Simulation summary

- tetragonal Zr₃Mn₂Ga in P4/mmm, #123: DFT (r2SCAN) permittivity at 633 nm (ε1) -3.1, permittivity at 633 nm (ε2) 25